Calculated properties

bare silicon (100) with p(2×2) dimer buckling, one impact of a neutral 15 eV Ar atom, normally incident on a substrate at 0 K, aimed 0.1 Å off the outermost silicon atom, along a line 0.10 Å from top-layer silicon and 1.82 Å from silicon 1.4 Å beneath the top, when the projectile experiences its largest force | DFT (r2SCAN) (remark: not checked against measurements; one trajectory, not a mean) | P.E. w.r.t. the resting slab and a non-interacting projectile 5.77 eV
β-Si3N4(0001) with surface densities of 6.0 nm⁻² for NH2 and 6.0 nm⁻² for NH, band of the bend of NH bonded to two Si (the lower in wavenumber of 2 such; 2 modes per cell) at the reacting site before the step N-H* + MoF6 → N-MoF5* + HF, in-plane cell area of 1.5 nm² | rev-vdW-DF2 (remark: not checked against measurements) | IR band intensity per simulation cell (electric field along the surface normal) 0.1 km/mol
ditungsten nitride (W2N) in I41/amd, cell and coordinates from the r²SCAN meta-GGA | DFT (PBEsol) (remark: the lattice has imaginary phonons at 295 K in one or more functionals) | Sharvin conductance per unit area through the (001) plane 0.754 ×10¹⁵ S/m² | Sharvin conductance per unit area through the (100) plane 0.908 ×10¹⁵ S/m² | Sharvin conductance per unit area through the (110) plane 0.905 ×10¹⁵ S/m² | Sharvin conductance per unit area through the (101) plane 0.895 ×10¹⁵ S/m² | Sharvin conductance per unit area through the (111) plane 0.902 ×10¹⁵ S/m²
gaseous MoO2Et, name: ethyldioxomolybdenum | ωB97M-V//ωB97X-D3(BJ) | Mo(4d) character of the hole left by vertical ionisation 62 % | O(2p) character of the hole left by vertical ionisation 18 % | Mo(5s) character of the hole left by vertical ionisation 11 % | root-mean-square radius of the orbital emptied on vertical ionisation 1.5 Å